DFT results

According to r²SCAN+D4, alpha-quartz silicon(IV) oxide has an energy relative to the P41212 structure of -14.41 meV/atom.